hydroxylated wurtzite ZnO(0001), with 5.6 bridging OH per nm², Sn atom (in C5H14NOSn; bonded to O, C and N, and to 2 O of the surface) of the adsorbed product of the step O-Sn(iPr)(NMe2)2* + H2O → O-Sn(iPr)(NMe2)(OH)* + HNMe2 (earlier: Sn(iPr)(NMe2)3 binds at O-H and loses NMe2 as HNMe2), coverage 0.92 per nm² by PBEsol ΔSCF on r2SCAN+rVV10 geometries (remark: its lab check passed, but had no case like this; the slab has an unscreened polarization field; the slab's own field lowers the top's lines by roughly 0.2 eV against the substrate's; its calibration, in a metal, may not carry over; the product may have lower forms) → BE(Sn 3d5/2) relative to E$_{vac}$ of the surface prior to adsorption (single-line experimental calibration) 489.13 eV